## TeF2⁺ formation from gaseous TeOF2⁺ by neutral loss of O
ωB97M-V//ωB97X-D3(BJ) results
remark: not checked against measurements
dissociation energy D_0: 2.45 eV

## dissociation of ZrCl3(OAc)⁻ into ZrCl2(OAc) and Cl⁻ in the gas phase
ωB97M-V//ωB97X-D3(BJ) results
remark: not checked against measurements
dissociation energy D_0: 2.45 eV

## the gas-phase dissociation ReH2⁺ → ReH + H⁺
ωB97M-V//ωB97X-D3(BJ) results
remark: not checked against measurements
dissociation energy D_0: 8.37 eV

## the gas-phase dissociation BCl2(NH2)⁺ → BCl(NH2)⁺ + Cl
ωB97M-V//ωB97X-D3(BJ) results
remark: not checked against measurements
dissociation energy D_0: 1.37 eV

## the gas-phase dissociation CHBr2⁻ → CBr2⁻ + H
ωB97M-V//ωB97X-D3(BJ) results
remark: not checked against measurements
dissociation energy D_0: 3.53 eV

## gas-phase dissociation TaCl5(AsH3)⁺ (in loosely held pieces) → TaCl4(AsH3) + Cl⁺
ωB97M-V//ωB97X-D3(BJ) results
remark: not checked against measurements; DFT may falsely share the charge between the ion's pieces
dissociation energy D_0: 7.27 eV

## MnO⁻ → O⁻ + Mn (gas phase)
ωB97M-V//ωB97X-D3(BJ) results
remark: not checked against measurements
dissociation energy D_0: 3.51 eV

## the gas-phase dissociation CoHF2⁺ (rearranged) → CoF2 + H⁺
ωB97M-V//ωB97X-D3(BJ) results
remark: not checked against measurements
dissociation energy D_0: 6.71 eV

## the gas-phase dissociation MoO2F⁻ → MoO2⁻ + F
ωB97M-V//ωB97X-D3(BJ) results
remark: not checked against measurements
dissociation energy D_0: 6.10 eV

## gas-phase dissociation Hf(OMe)3(SMe)⁻ → Hf(OMe)2(SMe) + OCH3⁻
ωB97M-V//ωB97X-D3(BJ) results
remark: not checked against measurements; the ion is at best metastable; a dipole-bound anion wouldn't show in this basis
dissociation energy D_0: 3.36 eV

## gas-phase dissociation In(allyl)⁻ → In⁻ + allyl
ωB97M-V//ωB97X-D3(BJ) results
remark: not checked against measurements; an atom's spin-orbit lowering may be too small
dissociation energy D_0: 1.79 eV

## gas-phase dissociation Pd(allyl)2⁺ → Pd(allyl)⁺ + allyl
ωB97M-V//ωB97X-D3(BJ) results
remark: not checked against measurements
dissociation energy D_0: 1.85 eV

## the gas-phase dissociation SnCl3(NHMe)⁺ → SnCl2(NHMe) + Cl⁺
ωB97M-V//ωB97X-D3(BJ) results
remark: not checked against measurements; the ion is at best metastable
dissociation energy D_0: 7.71 eV

## SiClI2⁻ formation by gas-phase elimination of atomic I from SiClI3⁻
ωB97M-V//ωB97X-D3(BJ) results
remark: not checked against measurements
dissociation energy D_0: 1.27 eV

## dissociation of InCl2Br⁻ into InClBr and Cl⁻ in the gas phase
ωB97M-V//ωB97X-D3(BJ) results
remark: not checked against measurements
dissociation energy D_0: 2.52 eV

## SiCl(NCO)⁺ formation from gaseous SiCl2(NCO)⁺ by neutral loss of Cl
ωB97M-V//ωB97X-D3(BJ) results
remark: not checked against measurements
dissociation energy D_0: 4.60 eV